Computed values

- RuIr3 (I4/mmm): DFT-r2SCAN DOS at E$_{F}$ 0.83 per eV per atom
- Y$_{2}$Ni$_{4}$Ga$_{3}$Si (P-4m2): DFT-r2SCAN DOS at E$_{F}$ 0.51 per eV per atom